We ran r²SCAN+rVV10 shifted to the HSE06 gap on RbOsOCl4 [C2/m] and found that its direct absorption at 589 nm is 0.14 per μm. We ran r²SCAN on La6Ag2Au [P-3m1] and found that its field gradient Vzz (Au) is 12.8 ×10²¹ V/m², its field gradient's asymmetry (Au) is 0.00, its quadrupole coupling size (Au) is 169 MHz and its highest NQR line (Au) is 84.6 MHz. We ran r²SCAN on CaIrGaSn [C2/m] and found that its field gradient Vzz (Ir) is -8.07 ×10²¹ V/m² and its field gradient's asymmetry (Ir) is 0.70. We ran r²SCAN with HSE06 band edges on Cr on Zn's site in wurtzite ZnO [P63mc] (remark: further charges may be stable) and found that its zero phonon line (hole capture at charge +1) is 1.78 eV, its relaxation energy (hole capture at charge +1) is 0.95 eV, its mean phonon energy (hole capture at charge +1) is 64 meV, its lower bound on the Huang Rhys factor (hole capture at charge +1) is 14.8, its classical barrier to nonradiative capture (hole capture at charge +1) is 0.18 eV and its emission peak if radiative (hole capture at charge +1) is 0.84 eV. When Ac₂Br₅ [No. 11] is calculated with r²SCAN+rVV10, the volume is 34.6 Å³ per atom. When Zr6Co5Rh [Cmmm] is calculated with r²SCAN + spin-orbit coupling, the orbital moments (spins along b, Rh) is 0.020 μB and the orbital moments (spins along c, Rh) is 0.019 μB. We ran r²SCAN on BaAu₂Ga₆ [No. 123] and found that its field gradient Vzz (Au) is -9.27 ×10²¹ V/m² and its field gradient's asymmetry (Au) is 0.00. We ran r²SCAN+rVV10 on Ca5Sb2P [Pnma] and found that its volume is 28.5 Å³ per atom.